{"compound": "Rb2Cu2TeSe", "space_group": "Amm2", "method": "DFT-r2SCAN", "remark": "doubtful", "hole mass (harmonic mean over directions) [m_e]": 0.564}
{"compound": "InCsCl₂", "space_group": "C2/c, no. 15", "method": "DFT-PBEsol", "hole mass (harmonic mean over directions) [m_e]": 0.984}
{"compound": "Sr₃CaS₄", "space_group": "P4/mmm, no. 123", "method": "GLLB-SC", "hole mass (harmonic mean over directions) [m_e]": 0.664}
{"compound": "MgBa₃O₄", "space_group": "Pm3̄m, no. 221", "method": "DFT-r2SCAN", "hole mass (harmonic mean over directions) [m_e]": 0.874}
{"compound": "Na₂K₂SeTe", "space_group": "P4mm, no. 99", "method": "DFT-r2SCAN", "remark": "doubtful", "hole mass (harmonic mean over directions) [m_e]": 0.878}
{"compound": "BeBa₃N₂O", "space_group": "P4/mmm, no. 123", "method": "DFT-r2SCAN", "hole mass (harmonic mean over directions) [m_e]": 0.897}
{"compound": "In₂ScN₃", "space_group": "P3m1, no. 156", "method": "MGGAC", "remark": "doubtful", "hole mass (harmonic mean over directions) [m_e]": 0.767}
{"compound": "KBiSSe", "space_group": "R3m", "method": "mTASK", "remark": "doubtful", "hole mass (harmonic mean over directions) [m_e]": 1.854}
{"compound": "ZnSiN2", "space_group": "I-42d", "method": "DFT-r2SCAN", "hole mass (harmonic mean over directions) [m_e]": 1.181}
{"compound": "HfAuAl", "space_group": "F-43m", "method": "DFT (LDA)", "hole mass (harmonic mean over directions) [m_e]": 0.256, "shear modulus (Hill average) [GPa]": 65.98, "Young's modulus (Hill average) [GPa]": 171.8, "elastic constant C11 [GPa]": 213.3, "elastic constant C12 [GPa]": 109.8}
{"compound": "CdPb₄Te₅", "space_group": "I4/m, no. 87", "method": "BLYP", "remark": "doubtful: the gap is so narrow that the bands may be inverted", "hole mass (harmonic mean over directions) [m_e]": 0.270}
{"compound": "PbB₂Se₂S₂", "space_group": "C2, no. 5", "method": "DFT-r2SCAN", "remark": "doubtful", "hole mass (harmonic mean over directions) [m_e]": 0.561}
{"compound": "Pb4SnSSe4", "space_group": "R3m", "method": "DFT-HSE06", "remark": "doubtful", "hole mass (harmonic mean over directions) [m_e]": 0.114}
{"compound": "ScGaCu₂Te₄", "space_group": "I4̄, no. 82", "method": "DFT (LDA)", "remark": "doubtful", "hole mass (harmonic mean over directions) [m_e]": 1.108}
{"compound": "Zn4SiGeO8", "space_group": "F-43m", "method": "DFT-r2SCAN", "hole mass (harmonic mean over directions) [m_e]": 1.201, "highest zone-centre vibration of the computed cell [cm⁻¹]": 797.4, "energy of mixing from Zn2GeO4 and Zn2SiO4 in the Fd-3m structure [meV/atom]": 3.535}
{"compound": "BaLa2TiO6", "space_group": "C2/m", "method": "DFT-PBEsol", "hole mass (harmonic mean over directions) [m_e]": 1.740}
{"compound": "Zn₂HgCdS₄", "space_group": "R3m, no. 160", "method": "rev-vdW-DF2", "hole mass (harmonic mean over directions) [m_e]": 0.279}
{"compound": "Sn2Pb2S2TeSe", "space_group": "Pm", "method": "rVV10", "hole mass (harmonic mean over directions) [m_e]": 0.356, "shear modulus (Hill average) [GPa]": 14.09, "Young's modulus (Hill average) [GPa]": 36.18, "Poisson's ratio (Hill average)": 0.284}
{"compound": "VGaO₄", "space_group": "F4̄3m, no. 216", "method": "rMGGAC", "remark": "doubtful: the run may have ended in a false, metastable or unconverged electronic or spin state", "hole mass (harmonic mean over directions) [m_e]": 2.948}
{"compound": "AlZnScO₄", "space_group": "R3m, no. 160", "method": "mTASK", "remark": "doubtful", "hole mass (harmonic mean over directions) [m_e]": 1.869}
{"compound": "KGe₂H₃O₅", "space_group": "P1, no. 1", "method": "DFT-HSE06", "remark": "doubtful", "hole mass (harmonic mean over directions) [m_e]": 2.676}
{"compound": "Al₄Ga₂P₃Sb₃", "space_group": "P4̄m2, no. 115", "method": "DFT-r2SCAN", "hole mass (harmonic mean over directions) [m_e]": 0.222}
{"compound": "SnZnO₃", "space_group": "C2/m, no. 12", "method": "DFT (LDA)", "remark": "doubtful", "hole mass (harmonic mean over directions) [m_e]": 2.788}
{"compound": "BaSr3Ca2O6", "space_group": "C2/m", "method": "DFT-r2SCAN", "remark": "doubtful", "hole mass (harmonic mean over directions) [m_e]": 0.859}
{"compound": "AuNa₄IBrCl", "space_group": "P2/m, no. 10", "method": "rMS-RPBEl", "remark": "doubtful", "hole mass (harmonic mean over directions) [m_e]": 0.889}
{"compound": "Pt₂Ti₂GeSi", "space_group": "R3m, no. 160", "method": "AM05", "hole mass (harmonic mean over directions) [m_e]": 0.702}
{"compound": "Ti₂Sr₂Ba₂Te₃Se₅", "space_group": "P1, no. 1", "method": "DFT-PBEsol", "remark": "doubtful", "hole mass (harmonic mean over directions) [m_e]": 0.859}
{"compound": "SnSi₇C₈", "space_group": "P4̄m2, no. 115", "method": "optB88-vdW", "remark": "doubtful", "hole mass (harmonic mean over directions) [m_e]": 0.866}
{"compound": "GaCuSeS", "space_group": "Cc, no. 9", "method": "DFT (LDA)", "hole mass (harmonic mean over directions) [m_e]": 0.223, "shear modulus (Hill average) [GPa]": 36.06, "Young's modulus (Hill average) [GPa]": 95.14, "highest zone-centre vibration of the computed cell [cm⁻¹]": 355.5, "energy of mixing from CuGaSe2 and CuGaS2 in the I-42d structure [meV/atom]": 3.403, "Poisson's ratio (Hill average)": 0.319}
{"compound": "InSbS4", "space_group": "P2/m", "method": "DFT (LDA)", "remark": "doubtful: the gap is so narrow that the bands may be inverted", "hole mass (harmonic mean over directions) [m_e]": 0.743}
{"compound": "In₄Ca₂SO₇", "space_group": "R3m, no. 160", "method": "DFT-r2SCAN", "hole mass (harmonic mean over directions) [m_e]": 0.975, "highest zone-centre vibration of the computed cell [cm⁻¹]": 571.7, "energy of mixing from CaIn2O4 and CaIn2S4 in the Fd-3m structure [meV/atom]": 47.28}
{"compound": "Sc₂AsPS₈", "space_group": "P1, no. 1", "method": "r²SCAN+D3(BJ)", "hole mass (harmonic mean over directions) [m_e]": 1.414, "highest zone-centre vibration of the computed cell [cm⁻¹]": 597.3, "energy of mixing from ScPS4 and ScAsS4 in the P-1 structure [meV/atom]": 2.368}